Computed values

Calculations on KAsTe2 in P4/mbm, tetragonal with DFT (PBEsol) yield a theoretical band gap of 0.0 eV. With DFT (PBEsol), we obtain for wurtzite SiC (under biaxial strain of +2.4% in the (10-10) plane) a lattice constant c of 5.172 Å, a density of 3.088 g/cm³, a mean distance to the nearest neighbour of 1.893 Å, a shortest distance from C to its first shell of neighbours of 1.893 Å, a longest distance from C to its first shell of neighbours of 1.937 Å and a strain normal to the (10-10) plane of -0.734 %. In the lab, unstrained SiC (2H wurtzite, P63mc) shows a density of 3.2 g/cm³ (single crystal, X-ray density, X-ray diffraction). In the lab, unstrained SiC (α, wurtzite, P63mc) shows a = 3.081, c = 5.039 Å. With PBE+D4, we obtain for GaBNP in P-6m2, hexagonal (under biaxial strain of +1.2% in the (0001) plane) a theoretical smallest direct gap of 0.389 eV. Calculations on FeCo3 in Pm-3m with DFT (PBE) yield an elastic constant C44 of 130.8 GPa, a largest spin moment on one atom of 2.606 μB, a Poisson's ratio (Hill average) of 0.313, a longitudinal speed of sound in a polycrystal of 6.052 km/s, a transverse speed of sound in a polycrystal of 3.157 km/s and an elastic Debye temperature of 471.2 K. Calculations on MgZnO2 in P3m1 (-2.4% uniaxial strain along [11-20]) with HSE06@PBE yield a theoretical band gap of 3.4 eV. Experiment gives Mg0.5Zn0.5O (alloy) a band gap of 4.5 eV (film, metastable solid solution). Calculations on PbCdS2 in P3m1, trigonal (under 3 GPa pressure) with PBE0 yield a theoretical smallest direct gap of 3.126 eV. With MACE-MPA-0+D3(BJ) (machine-learned potential), we obtain for zinc-blende MgSe in F-43m a longitudinal speed of sound in a polycrystal of 4.814 km/s, a transverse speed of sound in a polycrystal of 2.319 km/s and an elastic Debye temperature of 261.7 K. With DFT (PBE), we obtain for h-BN in P6_3/mmc, hexagonal (+2% equibiaxial strain in (0001), other strain components zero) a mean electron mass of 0.51 m_e.